Simulation summary

PBE predicts that Cl2S2V (C2/m, No. 12) has a mean atomic volume of 25.0 Å³ per atom.
r2SCAN gives Bi4Ni3Zr3 (I-43d, No. 220) a mean atomic volume of 20.2 Å³ per atom.
r2SCAN gives LaPt2Si (I41/amd, No. 141) a mean atomic volume of 20.0 Å³ per atom.
PBE gives Li3NiSi2Y (P4/nmm, No. 129) a mean atomic volume of 17.3 Å³ per atom.